Calculations on Ta2Mo (P4/mmm, #123) with r²SCAN yield an electrons per atom (filled shells, Ta 5d) of 3.9, a band centre from the Fermi level (filled shells, Ta 5d) of -1.91 eV, an electrons per atom (filled shells, Mo 4d) of 5.3 and a band centre from the Fermi level (filled shells, Mo 4d) of -1.96 eV.
With r²SCAN, we obtain for Ba2InIrO6 (Fm-3m, #225) an electrons per atom (filled shells, Ba 5p) of 5.9, a band centre from the Fermi level (filled shells, Ba 5p) of -11.92 eV, an electrons per atom (filled shells, In 5s) of 0.5, a band centre from the Fermi level (filled shells, In 5s) of -7.59 eV, an electrons per atom (filled shells, In 5p) of 0.7 and a band centre from the Fermi level (filled shells, In 5p) of -5.34 eV.
Calculations on Sr2MnN3 (P-1, #2) with r²SCAN yield an electrons per atom (filled shells, Mn 3d) of 5.1, a band centre from the valence band top (filled shells, Mn 3d) of -4.00 eV, an electrons per atom (filled shells, N 2p) of 4.4 and a band centre from the valence band top (filled shells, N 2p) of -3.36 eV.
Calculations on TaZn2Ga4 (I4/mmm, #139) with r²SCAN yield an electrons per atom (filled shells, Ga 4p) of 2.4 and a band centre from the Fermi level (filled shells, Ga 4p) of -4.41 eV.
With r²SCAN, we obtain for NaBa3IrO6 (R-3c) an electrons per atom (filled shells, Ba 5p) of 5.8, a band centre from the valence band top (filled shells, Ba 5p) of -12.00 eV, an electrons per atom (filled shells, Ir 5d) of 6.3, a band centre from the valence band top (filled shells, Ir 5d) of -4.36 eV, an electrons per atom (filled shells, O 2p) of 5.1 and a band centre from the valence band top (filled shells, O 2p) of -3.01 eV.
Calculations on Fr2HgPdCl6 (I4/mmm, #139) with r2SCAN+rVV10 yield an electrons per atom (filled shells, Hg 5d) of 9.9, a band centre from the valence band top (filled shells, Hg 5d) of -6.53 eV, an electrons per atom (filled shells, Pd 4d) of 8.7, a band centre from the valence band top (filled shells, Pd 4d) of -1.79 eV, an electrons per atom (filled shells, Cl 3p) of 5.6 and a band centre from the valence band top (filled shells, Cl 3p) of -2.59 eV.
Calculations on NiRhIr2 (C2/m) with r²SCAN yield an electrons per atom (filled shells, Ni 3d) of 8.7, a band centre from the Fermi level (filled shells, Ni 3d) of -2.17 eV, an electrons per atom (filled shells, Rh 4d) of 8.2, a band centre from the Fermi level (filled shells, Rh 4d) of -3.23 eV, an electrons per atom (filled shells, Ir 5d) of 7.9 and a band centre from the Fermi level (filled shells, Ir 5d) of -3.78 eV.
Calculations on CaAgAl (Pnma) with r²SCAN yield an electrons per atom (filled shells, Ag 4d) of 9.8, a band centre from the Fermi level (filled shells, Ag 4d) of -5.50 eV, an electrons per atom (filled shells, Al 3p) of 2.9 and a band centre from the Fermi level (filled shells, Al 3p) of -2.25 eV.
Calculations on TiNbPd2 (P4/mmm, #123) with r²SCAN yield an electrons per atom (filled shells, Ti 3d) of 2.8, a band centre from the Fermi level (filled shells, Ti 3d) of -1.83 eV, an electrons per atom (filled shells, Nb 4d) of 4.2, a band centre from the Fermi level (filled shells, Nb 4d) of -2.17 eV, an electrons per atom (filled shells, Pd 4d) of 9.2 and a band centre from the Fermi level (filled shells, Pd 4d) of -3.79 eV.
With r²SCAN, we obtain for Pu2Pt4GaSi3 (P-4m2) an electrons per atom (filled shells, Ga 4s) of 1.1, a band centre from the Fermi level (filled shells, Ga 4s) of -7.16 eV, an electrons per atom (filled shells, Ga 4p) of 2.1, a band centre from the Fermi level (filled shells, Ga 4p) of -3.79 eV, an electrons per atom (filled shells, Si 3p) of 2.7 and a band centre from the Fermi level (filled shells, Si 3p) of -4.09 eV.
Calculations on CaPtZn (Pnma, #62) with r²SCAN yield an electrons per atom (filled shells, Pt 5d) of 9.5, a band centre from the Fermi level (filled shells, Pt 5d) of -3.14 eV, an electrons per atom (filled shells, Zn 3d) of 10 and a band centre from the Fermi level (filled shells, Zn 3d) of -7.36 eV.
Calculations on C6H16BrN (P21) with r2SCAN+rVV10 yield an electrons per atom (filled shells, C 2p) of 3.1, a band centre from the valence band top (filled shells, C 2p) of -4.26 eV, an electrons per atom (filled shells, H 1s) of 0.6, a band centre from the valence band top (filled shells, H 1s) of -4.53 eV, an electrons per atom (filled shells, N 2p) of 3.6 and a band centre from the valence band top (filled shells, N 2p) of -7.03 eV.
With r2SCAN+rVV10, we obtain for Na2CeBiSe4 (P2/m, #10) an electrons per atom (filled shells, Se 4p) of 4.8 and a band centre from the valence band top (filled shells, Se 4p) of -2.86 eV.
Calculations on La2AgAl2 (C2/m) with r²SCAN yield an electrons per atom (filled shells, Al 3p) of 2.3 and a band centre from the Fermi level (filled shells, Al 3p) of -1.65 eV.
With r2SCAN+U, we obtain for V3W2O12 (Pbcn) an electrons per atom (filled shells, V 3d) of 3.0, a band centre from the Fermi level (filled shells, V 3d) of -5.15 eV, an electrons per atom (filled shells, W 5d) of 3.1, a band centre from the Fermi level (filled shells, W 5d) of -6.16 eV, an electrons per atom (filled shells, O 2p) of 4.8 and a band centre from the Fermi level (filled shells, O 2p) of -5.06 eV.
With r²SCAN, we obtain for Nb3Ru (P4/mmm) an electrons per atom (filled shells, Nb 4d) of 4.2, a band centre from the Fermi level (filled shells, Nb 4d) of -2.26 eV, an electrons per atom (filled shells, Ru 4d) of 7.2 and a band centre from the Fermi level (filled shells, Ru 4d) of -2.93 eV.